Calculated properties

tetragonal SrZrPd2 [P4/mmm, #123]
functional: MS0
formation energy from the elements: -0.64 eV/atom

orthorhombic Hf3CO2 [Immm, #71]
functional: GGA-PBEsol
lowest zone-center optical phonon frequency (negative if imaginary): 63.20 1/cm

rhombohedral Ti2Pt2GeSi [R3m, #160], -2.25% uniaxial strain along [0001]
functional: GW (G0W0@r2SCAN)
calculated smallest valence-to-conduction band gap at the same k-point: 1.785 eV

orthorhombic K2NaLiTeSe [I212121, #24]
functional: optB88-vdW
average volume per atom: 29.5 Å³ per atom

tetragonal Al2TeSe4 [I4/m, #87], -2% uniaxial strain along [110]
functional: r²SCAN
calculated energy band gap: 1.72 eV

Rh3In [Pm-3m], on the lattice of Pt3In
functional: r²SCAN
remark: without LO-TO splitting
ω_max(Γ): 180 1/cm

MgCdZnO3 [P3m1], +0.75% uniaxial strain along [1-100]
functional: GGA-PBEsol
energy difference ΔE with respect to the unstrained lattice: 0.147 meV per atom
uniaxial stress (+ tensile, − compressive): 0.648 GPa

hexagonal PdAgO2 [P63/mmc, #194]
functional: MS1
average volume per atom: 13.5 Å³ per atom

Sc2ZrCo3 [P4/mmm]
functional: HSE
average volume per atom: 16.6 Å³ per atom

cubic LiNbIrIn [F-43m, #216]
functional: PET-MAD-S 1.6+D3(BJ) (machine-learned potential)
G_VRH: 68.08 GPa
polycrystalline Young's modulus (Hill): 180.1 GPa
elastic constant C11: 224.8 GPa
elastic constant C12: 141.9 GPa
elastic constant C44: 95.01 GPa
polycrystalline Poisson's ratio ν (Hill average): 0.323

InB4NP4 [R3m], on the lattice of InB4NAs4
functional: PET-MAD-S 1.6 (machine-learned potential)
remark: without LO-TO splitting
ω_max(Γ): 816 1/cm

monoclinic CdTlGaSe2Te2 [C2, #5]
functional: r²SCAN
remark: doubtful
electron effective mass m*: 0.13 m₀